Computed values

## amorphous InGaZnO4 (cooled at 270 K/ps), Zn atom (bonded to 3 O; to 4 O without the defect; 2.38 Å from the defect) at an O vacancy holding two H (charge +2; as one H on metal and a hydroxyl; the missing O was bonded to 1 In, 1 Ga and 2 Zn; nearest metals Ga at 1.8 Å, In at 2.1 Å, Zn at 2.4 Å, Zn at 2.5 Å and In at 3.5 Å)
LAK on r2SCAN geometries results
remark: such values missed their lab check; a learned potential made the glass
⁶⁷Zn NMR quadrupolar coupling parameter C_Q: 45.4 MHz

## aqueous-phase conversion of [Ru(H₂O)₆]³⁺ to [Ru(C₅H₇O₂)(H₂O)₄]²⁺ by uptake of C₅H₇O₂⁻ and loss of 2 H₂O, ligand, in any protonation state: acetylacetonate
ωB97M-V/C-PCM//B3LYP-D4 with no outer waters results
remark: the same calculation in ωB97M-V/SMD missed its lab check
log10 of the stability constant at 25 °C: 40.2

## Si(100)-(2×1), with one H on each dimer atom, surface Si atom (bonded to 3 Si, and to O and Ru of the adsorbate; 1.2 Å below the adsorbate-free surface's top heavy atom) beside reacted RuO4 (split into O2Ru (on Si) and 2 × O (on Si)), coverage 0.85 per nm²
r2SCAN ΔSCF on r2SCAN+rVV10 geometries results
remark: its lab check passed, but had no case like this; other products may be lower
Si 2p3/2 XPS binding energy referred to the vacuum level of the surface before adsorption and calibrated to a single measured peak: 104.80 eV
Si 2p3/2 CLS relative to the substrate component: 0.95 eV
ΔBE_initial(Si 2p3/2) vs. substrate peak: 0.73 eV
core-hole screening contribution to the Si 2p3/2 BE shift relative to the substrate signal: 0.22 eV

## gas-phase reaction Cu(iPr-amd) → Cu + iPr-amd, iPr-amd: N,N'-diisopropylacetamidinato
ωB97M(2)//PBE0-D3(BJ) results
remark: not checked against measurements
bond dissociation energy at 298 K (as an enthalpy): 283.5 kJ mol⁻¹

## bare (0001) face of ruthenium, reaction HfCp(NMe2)3 → C11H22HfN3* + H* (by C-H scission; HfCp(NMe2)3 = (cyclopentadienyl)tris(dimethylamido)hafnium) at a full inhibitor layer of N,N-dimethylaniline (bound by PhNMe2 → C8H10N* + ½ H2; 1.9 per nm²), surface cell area 1.57 nm²
r2SCAN+rVV10 results
reacting C–H bond distance at the saddle point: 2.03 Å
reacting H–Ru bond distance at the saddle point: 1.71 Å
reacting C–Ru bond distance at the saddle point: 3.05 Å

## Mg on the Al site at the 180° domain boundary on the (101̄0) plane in wurtzite AlN, zigzag inversion domain boundary IDB*, +4% biaxial strain in the basal plane, charge state -1, one defect per 94 Å² of wall area, wall kept planar as it moves
r2SCAN+rVV10 results
remark: not checked against measurements
clean-wall barrier for an equal wall area: 2.007 eV

## gas-phase reaction Ca(acac)2 → Ca(acac) + acac, acac: acetylacetonato
a collision-limit estimate on CCSD(T)//PBE0-D3(BJ) results
remark: not checked against measurements
log10(k∞,max/s⁻¹) at 200 °C: -36.4
log10(k∞,max/s⁻¹) at 300 °C: -26.4
log10(k∞,max/s⁻¹) at 400 °C: -19.4

## gas-phase reaction Sb(NEtMe)3 + H2O → Sb(NEtMe)2(OH) + HNEtMe
transition-state theory on ωB97M-V//PBE0-D3(BJ) results
remark: not checked against measurements; the barrier from the reactants' complex may be much higher
log10 of the rate per molecule in s⁻¹ at a co-reactant partial pressure of 100 Pa and 200 °C: -1.1
log10 of the rate per molecule in s⁻¹ at a co-reactant partial pressure of 100 Pa and 300 °C: -0.5
log10 of the rate per molecule in s⁻¹ at a co-reactant partial pressure of 100 Pa and 400 °C: -0.1